Computed values

[AMSET (r2SCAN's bands fitted to HSE06's, with spin-orbit coupling)] YHTe in P-6m2, temperature: 300, bands: hse06, carriers: holes, doping: 19: Seebeck coefficient with 10¹⁹ holes per cm³ at 300 K by AMSET = 145 μV/K, peak power factor with holes at 300 K by AMSET = 9.5 μW/(cm K²), peak figure of merit with holes at 300 K for an assumed lattice = 0.22